ωB97X-D3(BJ) run on gas-phase silylation reaction Ti(N(CH3)2)4 + Si2H6 → Ti(N(CH3)2)3(SiH3) + SiH3N(CH3)2 finished: new Ti–Si bond length in the first product = 2.58 Å, Mayer bond index for the Ti-Si bond formed in the first product = 0.87, Hirshfeld atomic charge of titanium in product 1 = 0.40 e, length of the newly formed Si–N bond in the second product = 1.72 Å, Mayer bond order of the second product's new silicon–nitrogen bond = 1.11, Si Hirshfeld charge (product 2) = 0.34 e
r2SCAN+rVV10 run on HfO2:Al,Ce (Pbcn, cation fractions 6.25% Al and 3.12% Ce, compensating V_O on 1.56% of O sites), stress-free, one quasi-random Hf29Al2CeO63 cell finished: effective coordination number of oxygen = 2.9, average bond length of O = 2.070 Å
B2GP-PLYP-D3(BJ)//ωB97X-D3(BJ) run on gas-phase dissociative electron attachment e⁻ + SeMe(NHMe) → Se(NHMe)⁻ + CH3 (remark: not checked against measurements) finished: Eth (thermochemical, 0 K) = 0.88 eV
PBEsol ΔSCF on r2SCAN+rVV10 geometries run on Ir(111) (clean surface), Cl atom (bonded to 3 Ir of the surface) of the adsorbed product of the step HfCl4 → HfCl3* + Cl*, coverage 0.98 per nm² (remark: not checked against measurements; the product may have lower forms) finished: Cl 2p3/2 XPS chemical shift referenced to Cl bonded to Hf in the free HfCl4 molecule after addition of the adsorbate-free surface's work function = -1.61 eV